C₆H₇CdI₂NO (P-1) / r²SCAN+rVV10 / n(N 2p) per atom summed over filled states: 2.2 / centroid of the occupied N 2p PDOS (E_VBM = 0): -6.68 eV / n(H 1s) per atom summed over filled states: 0.6 / centroid of the occupied H 1s PDOS (E_VBM = 0): -5.61 eV / n(Cd 4d) per atom summed over filled states: 10 / centroid of the occupied Cd 4d PDOS (E_VBM = 0): -7.40 eV
C₁₄H₆AgN₇O₃ (Cm) / r²SCAN+rVV10 / closest C–H contact distance: 1.08 angstrom / closest C–N contact distance: 1.15 angstrom / closest O–N contact distance: 1.25 angstrom / shortest C–C bond length: 1.39 angstrom / closest Ag–N contact distance: 2.25 angstrom
K₄Y₃BiO₈ (R-3m) / r2SCAN / cell volume per atom: 16 Å³/atom
HfZr₂P₂ (P4/mbm) / r2SCAN / N(EF) including spin-orbit coupling: 0.27 per eV per atom / cohesive energy per atom with spin-orbit coupling (SOC): 6.10 eV atom⁻¹
Cu3TiF8 (C222) / r²SCAN+U / calculated density: 3.92 g/cm^3
Tl8USe6 (R-3) / r²SCAN+rVV10 / n(Tl 6s) per atom summed over filled states: 1.8 / centroid of the occupied Tl 6s PDOS (E_VBM = 0): -5.00 eV / n(Tl 6p) per atom summed over filled states: 1.1 / n(U 6d) per atom summed over filled states: 2.3 / n(U 5f) per atom summed over filled states: 2.9 / centroid of the occupied U 5f PDOS (E_VBM = 0): -0.62 eV
C₃H₈NNaO₆S (P2₁/c) / r²SCAN+rVV10 / a-axis hole mass mh,a: 0.83 mₑ / hole effective mass along the b axis: 14 mₑ
Hg₄AsI₅ (Cmce) / r²SCAN+rVV10 / average Bader volume of Hg: 26.2 Å3 / average Bader volume of As: 21.8 Å3 / average Bader volume of I: 46.2 Å3